Simulation summary

With r²SCAN, we obtain for RbCaH2F (P4/mmm) (+1.6% uniaxial strain along [100]) (remark: without LO-TO splitting) a highest zone-center phonon frequency of 1155 cm⁻¹.
Calculations on AcAgOSe (P4/nmm) (biaxially strained by +0.5% in the (110) plane) with MACE-MPA-0+D3(BJ) (machine-learned potential) yield an energy relative to the unstrained cell of 0.458 meV/atom and a mean in-plane stress, positive in tension of 0.719 GPa.
Calculations on Na2NbO3F (I4mm) with vdW-DF3-opt1 yield a volume of 13.2 Å³ per atom.
With r2SCAN+D3(BJ)-ATM, we obtain for In2CuO4 (indium copper oxide) (P4/ncc) (using the Bi2CuO4 cell parameters) a net magnetic moment of 0.14 μB per atom.
With LDA, we obtain for the Cu-Pb-Bi compound CuPbBi (F-43m) a lowest optical phonon at the zone centre (negative if imaginary) of 71.15 cm⁻¹.
With MACE-MPA-0 (machine-learned potential), we obtain for the Hg-Sn compound Hg7Sn (Fm-3m) a volume of 27.3 Å³ per atom.
With DD-r2SCANH, we obtain for BeCd3Se4 (beryllium cadmium selenide) (I-42m) a theoretical smallest direct gap of 2.434 eV.
With HSE06, we obtain for the Pd-Cu-Ga compound PdCu2Ga (P4/mmm) (remark: doubtful: differences from other cells or methods may come from unequal k-meshes, smearings or other settings; without LO-TO splitting) a highest zone-center phonon frequency of 222 cm⁻¹.
Calculations on TiHfCAs (P-6m2) with PET-OMat-S (machine-learned potential) yield a bulk modulus of 166 GPa.
With r2SCAN+SOC, we obtain for MoNiSi2 (P4/nmm) a volume of 12.9 Å³ per atom.
With LDA, we obtain for HT-TiPtGe a formation energy of -0.87 eV per atom.
Calculations on Ba3Hf2SnO9 (barium hafnium tin oxide) (P-3m1) with PET-OMAD-S (machine-learned potential) yield a lowest optical phonon at the zone centre (negative if imaginary) of 88.72 cm⁻¹, a mean lattice thermal conductivity at 300 K of 5.579 W/(m K), a lattice thermal conductivity across the c axis at 300 K of 5.691 W/(m K), a lattice thermal conductivity along the c axis at 300 K of 5.356 W/(m K) and a mean lattice thermal conductivity at 300 K with a single isotope of each element of 5.600 W/(m K).
Calculations on Si4C3Ge (Pmm2) (biaxially strained by -1% in the (001) plane) with r²SCAN yield a volume of 12.2 Å³ per atom.
With LDA (VWN), we obtain for SrCaPCl (P3m1) a mean electron effective mass of 0.32 electron masses.
With PET-OMat-S (machine-learned potential), we obtain for YOsGe3 (yttrium osmium germanide) (I4mm) an elastic constant C44 of 30.61 GPa, a Poisson's ratio (Hill average) of 0.355, a longitudinal speed of sound in a polycrystal of 4.192 km/s, a transverse speed of sound in a polycrystal of 1.988 km/s and an elastic Debye temperature of 246.8 K.
With rVV10, we obtain for Sn3Zn3Te5Se (Cm) a formation energy of -0.28 eV per atom.